Computed values

Crystal  Case  Functional  Remark  Result
H-terminated Si(001)-(2×1)  reaction SiH3(g) + H* → SiH4(g) (abstraction by a radical) at a surface Si atom, periodic surface cell, 2.36 nm²  rev-vdW-DF2//r2SCAN+rVV10  not checked against measurements  pre-reaction adsorption energy, negative when bound -0.22 eV; overall reaction energy, from separated reactants to separated products -0.53 eV; product-complex energy relative to the separated reactants (products adsorbed, not yet desorbed) -0.76 eV; desorption energy E_des (gaseous product) 0.23 eV
SiO2 (amorphous, OH surface density 4.1/nm²)  etch step (*O)3SiF + PF3(g) → (*O)2SiF2 + *OPF2 (PF3 breaking the Si-O back bond), Si site, starting coordination 1 F (1.58 Å) + 3 O (1.60, 1.61, 1.63 Å), rupture of the 1.63 Å bond, lateral cell area 1.45 nm²  rev-vdW-DF2//r2SCAN+rVV10  not checked against measurements; one patch of a glass that a learned potential made; one site of one small amorphous model; the reference surface relaxed to a lower form; the surface is metastable, as it has a lower form  initial-state adsorption energy Ead (negative for binding) -0.37 eV; E(product) − E(separated reactants) -1.18 eV
otherwise H-covered 4H-SiC(0001) with bilayer steps  reaction GeH4(g) → GeH3* + H* (dissociative adsorption; GeH3 goes to the C atom and H to the Si atom) at an atom of a step's edge and the lower terrace's nearest (bare C and bare Si), 2.62 nm² cell  HSE06-D3(BJ)//r2SCAN+rVV10  not checked against measurements  pre-reaction adsorption energy, negative when bound -0.34 eV; energy of the product relative to the separated reactants -3.49 eV
H-terminated Si(001)-(2×1) except at the reaction site  reaction Si3H8(g) → Si2H5* + SiH3* (dissociative adsorption; Si2H5 goes to the Ge atom and SiH3 to the Si atom) at the two atoms of one dimer (bare Si and bare Ge), periodic surface cell, 2.36 nm²  HSE06-D3(BJ)//r2SCAN+rVV10  not checked against measurements  pre-reaction adsorption energy, negative when bound -0.82 eV; energy of the product relative to the separated reactants -2.79 eV
β-Si3N4(0001) bearing 6.0 NH2 groups and 6.0 NH groups per nm²  reaction N-H* + SiMe3(NMe2) → N-SiMe2(NMe2)* + CH4 (first ligand exchange), periodic surface cell, 1.50 nm²  ωB97M-V//r2SCAN+rVV10 with a CCSD(T) cluster correction  not checked against measurements  pre-reaction adsorption energy, negative when bound -0.57 eV; overall reaction energy, from separated reactants to separated products -1.17 eV; product-complex energy relative to the separated reactants (products adsorbed, not yet desorbed) -1.22 eV; desorption energy E_des (gaseous product) 0.05 eV
H-terminated Ge(001)-(2×1)  reaction SiH2Cl2(g) + H* → SiH2Cl* + HCl(g) (exchange with a surface group; the two bonds swap partners) at a surface Ge atom, periodic surface cell, 2.56 nm²  RPBE//r2SCAN+rVV10  not checked against measurements  pre-reaction adsorption energy, negative when bound 0.27 eV; overall reaction energy, from separated reactants to separated products 0.66 eV; product-complex energy relative to the separated reactants (products adsorbed, not yet desorbed) 0.96 eV; desorption energy E_des (gaseous product) -0.30 eV
hydroxylated wurtzite ZnO(0001) with 5.6 bridging OH/nm²  reaction OH* + EtSH → SEt* + H2O (surface group's replacement), periodic surface cell, 1.08 nm²  RPBE//r2SCAN+rVV10  not checked against measurements; the polar slab has an unscreened field  pre-reaction adsorption energy, negative when bound 0.27 eV
OH-terminated α-Al2O3(0001) with a bridging-OH coverage of 15.3 per nm²  reaction O-H* + BCl3 → O-BCl2* + HCl (first ligand exchange), periodic surface cell, 1.37 nm²  rev-vdW-DF2//r2SCAN+rVV10  not checked against measurements  pre-reaction adsorption energy, negative when bound -1.40 eV
bare amorphous InGaZnO4  etch step HCl(g) → Cl (on 2 Zn) + H (on 1 O) (HCl splitting its H-Cl bond, starting over Ga and O), 1.16 nm² cell  HSE06-D3(BJ)//r2SCAN+rVV10  not checked against measurements; one patch of a glass that a learned potential made  binding energy of the reactant on the surface before reaction (negative if bound) -0.51 eV; E(product) − E(separated reactants) -2.63 eV
clean β-Ga2O3(010) surface  ligand transfer O* + SO2Cl2 → O-SO2Cl* + Cl*, which hands Cl to a top Ga atom (originally bonded to 3 O), 1.37 nm^2 surface supercell  RPBE//r2SCAN+rVV10  not checked against measurements; the surface is metastable, as it has a lower form  binding energy of the reactant on the surface before reaction (negative if bound) 0.11 eV; E(product) − E(separated reactants) -2.27 eV
clean Si(001)-2×1  reaction GeH4(g) → GeH3* + H* (dissociative adsorption; GeH3 goes to the P atom and H to the Si atom) at the two atoms of one dimer (bare Si and bare P), 2.36 nm² cell  RPBE//r2SCAN+rVV10  not checked against measurements  pre-reaction adsorption energy, negative when bound 0.17 eV; energy of the product relative to the separated reactants -1.01 eV
clean surface of amorphous HfO2  etch step *HfCl + *O + HCl(g) → *HfCl-Cl + *O-H (HCl splitting its H-Cl bond; once the site has reacted with 1 HCl), 1.19 nm^2 surface supercell  r2SCAN+rVV10  not checked against measurements; one patch of a glass that a learned potential made  binding energy of the reactant on the surface before reaction (negative if bound) -0.62 eV
NiCl2(10-14) facet  ligand transfer Cl* + Zn(C2H5)2 → C2H5* + ZnCl(C2H5), which hands C2H5 to a top Ni atom (originally bonded to 5 Cl), 1.44 nm^2 surface supercell  rev-vdW-DF2//r2SCAN+rVV10  not checked against measurements  binding energy of the reactant on the surface before reaction (negative if bound) -0.75 eV; net reaction energy including product desorption, relative to the separated reactants, for the lowest-energy surface form found 0.25 eV